DFT results

At the rev-vdW-DF2 level, gaseous Fe(C17H29)(C7H19Si2) (C17H29 has SMILES CC(C)(C)c1cc(C(C)(C)C)[c-](C(C)(C)C)c1, C7H19Si2 has SMILES C[Si](C)(C)[CH-][Si](C)(C)C) (from the crystal with space group P21/c, 4 formula units per primitive cell) shows a permanent dipole moment of 1.86 D and a ⟨Fe–C⟩ of 2.191 angstrom. According to optB88-vdW//rev-vdW-DF2, the reaction NH3* + F* → NH2* + HF* on Al-terminated Ni2Al3(10-11) (remark: not checked against measurements) has a ΔrE for separately adsorbed species of 1.26 eV.